First-principles data

formula, system, method, remark, distance between the attacked B and the leaving O [Å], internuclear distance r between the attacked boron and the oxygen of the attacking molecule [Å], r(O_mol···H_transferred) [Å], d(O_leaving–H_transferred) [Å]
borosilicate glass with an atomic ratio B:Si = 4:15 (modeled as Si30B8O72), "reaction B-O + H2O → B-OH + H-O of one molecule with one B-O bond, at one 1.37 Å bond picked as typical, with the attacked B bonded to 3 O, and the leaving O to 1 B and 1 Si at an angle of 130° to the bond, with the molecule beside it, before it reacts", r2SCAN+rVV10, the glass is a bond-switching model; other bonds change too, 1.37, 3.93, 0.97, 4.84